NaGeSbO₅ (C2/c, no. 15) by r²SCAN => mean mass of the heavier carrier 3.20 mₑ, ratio of the heavier carrier's mean mass to the lighter one's 8.32
LiSi2P3 (Cc) by r²SCAN => mean mass of the heavier carrier 0.72 mₑ
chalcopyrite-type BeSiP₂ by r²SCAN => mean mass of the heavier carrier 0.43 mₑ
Li4AgCl5 (C2/m) by r²SCAN+rVV10 => mean mass of the heavier carrier 3.30 mₑ, ratio of the heavier carrier's mean mass to the lighter one's 5.50
cadmium diphosphide (I4₁22, no. 98) by r²SCAN+rVV10 => mean mass of the heavier carrier 0.56 mₑ
tin tungstate (Pnna, no. 52) by r²SCAN+rVV10 => mean mass of the heavier carrier 2.40 mₑ
GaSi₂P (R3m, no. 160) by r²SCAN => mean mass of the heavier carrier 0.32 mₑ
GaInSe₂ (R3m, no. 160) by r²SCAN+rVV10 => mean mass of the heavier carrier 0.33 mₑ
CsSnICl2 (P4/mbm) by r²SCAN+rVV10 => mean mass of the heavier carrier 0.13 mₑ
Ga₂InSe₃ (Cm, no. 8) by r²SCAN => mean mass of the heavier carrier 0.49 mₑ
CaNaI₃ (Pnma, no. 62) by r²SCAN+rVV10 => mean mass of the heavier carrier 1.28 mₑ, ratio of the heavier carrier's mean mass to the lighter one's 1.59
Sr2PbSe3 (P-3m1) by r²SCAN+rVV10 => mean mass of the heavier carrier 0.59 mₑ